According to PBEsol, ordered Ge1.5Si1.5N4 (P-6) has a volume per atom of 11 Å³/atom.